- rhombohedral Cs2CuAl3F12 [R-3m, #166]: DFT (r2SCAN) effective mass of conduction electrons within the a–b plane 0.54 m_e, electron mass parallel to the c-axis 0.56 m_e